compound & space group & system & functional & remark & result \\
\hline
CsRbHfCl6 & F-43m & - & PBEsol & - & B0 12 GPa \\
Mg4HfSnO8 & No. 216 & - & PBEsol & doubtful & harmonic average of the effective mass of holes over crystal directions 1.013 mₑ \\
Ti2NbAl3 & P-6m2 & - & PBEsol & - & lowest zone-center optical phonon frequency (negative if imaginary) 89.70 cm-1; phonon-limited in-plane resistivity ρab at 300 K 43.69 μΩ·cm; 300 K lattice-scattering resistivity along c 192.4 μΩ·cm; EPC constant λ 0.983; mean free path of electrons at 300 K 1.906 nm \\
AgAu5In2 & I4/mmm & - & SevenNet-0 (machine-learned potential) & - & maximum zone-centre vibrational frequency of the computational cell 123.4 cm-1 \\
Ba2Cu3S5 & No. 65 & - & r2SCAN & - & θD from elastic constants 209.9 K \\
SAt & No. 2 & with the lattice vectors of SeAt & LDA & doubtful: it relaxed to a cell whose proportions differ from the given one's by over 8% & lowest zone-center optical phonon frequency (negative if imaginary) -26.42 cm-1 \\
Ba2AuP & No. 225 & (111)-plane biaxial strain: -1.5% & HISS+SOC & - & calculated band-gap energy 0.99 eV \\
TlScF6 & No. 148 & at p = 15 GPa & MACE-MPA-0 (machine-learned potential) & - & lowest zone-center optical phonon frequency (negative if imaginary) -37.27 cm-1 \\
NaScCuAgCl6 & No. 146 & - & HSE06 & - & maximum zone-centre vibrational frequency of the computational cell 299.7 cm-1 \\
ScRhCuAl & No. 216 & - & OFR2 & - & ΔEf -0.67 eV/atom \\
BaSrAg4Ge2Si2 & No. 38 & (001)-plane biaxial strain: +4.5% & PBEsol & - & N(E) within ~0.2 eV of EF 0.354 states/eV per atom; average in-plane stress (tensile positive) 4.176 GPa \\
PbNbP2O8 & C2/m & - & HISS & doubtful: a missing or small moment may come from starting with too little spin, or none & N(E) within ~0.4 eV of EF 0.182 states/eV per atom \\
Ti2Pt2GeSi & No. 115 & - & PBEsol on HSE06 bands + spin-orbit coupling & - & mean mobility of electrons over crystal directions at 300 K 94.14 cm²/(V s); electron mobility (⊥ c, 300 K) 90.28 cm²/(V s); mobility of electrons parallel to the c axis at T = 300 K 101.9 cm²/(V s); average electron mobility in the strained plane at 300 K 90.28 cm²/(V s); μe at 300 K (⊥ strained plane) 101.9 cm²/(V s); direction-averaged hole drift mobility at 300 K 73.33 cm²/(V s) \\
BaKAuF6 & C2 & on the lattice of BaAgAuF6 & PBEsol & - & calculated lowest direct bandgap 1.565 eV \\
AlZn3 & No. 166 & (0001)-plane biaxial strain: +1.5% & PBEsol & - & N(E) within ~0.2 eV of EF 0.286 states/eV per atom; avg. Fermi velocity vF 13.93 10⁵ m/s \\
Sr3V2O6 & I4/mmm & - & HSE06 & - & volume 13.9 A^3/atom \\
BaBO3 & P1 & at 4.5 GPa & HSE06 & - & calculated band-gap energy 5.04 eV \\
AgAlSe2O8 & No. 12 & - & MACE-MPA-0 (machine-learned potential) & - & volume 14.6 A^3/atom \\
Mg3Zn2SeTe4 & No. 160 & - & HSE06 & - & volume 30.5 A^3/atom \\
MgAg2SiTe4 & I-4 & - & DD-RSH-CAM & - & calculated band-gap energy 1.94 eV \\
Al4GeSb2Te & No. 121 & - & r²SCAN+D3(BJ) & - & volume 27.7 A^3/atom \\
niobium diarsenide & No. 12 & (001)-plane biaxial strain: +1% & PBEsol & - & lowest zone-center optical phonon frequency (negative if imaginary) 130.7 cm-1 \\
LaCuGe3 & No. 107 & - & r2SCAN & - & volume 19.7 A^3/atom \\
Au3Ag & No. 25 & - & r2SCAN & - & ΔEf -0.04 eV/atom \\